Within r2SCAN meta-GGA, the Zn_{Ga}–W_{In} pair in InGaZnO4 (space group No. 10) (cation-ordered structure, In site coordinated by 6 O, average distance 2.19 Å, total magnetic moment 1 μB for q = +1 and 2 μB for q = 0, metastable configuration for q = +1) (remark: one charge would lose its carrier to a band; such barriers missed their lab check, and real ones can be far lower) is found to have a ΔEb for electron capture, q = +1 (classical, from potential energy curves along the configuration coordinate) of 0.37 eV and a classical barrier for hole capture at charge state 0 (configuration-coordinate diagram) of 0.52 eV.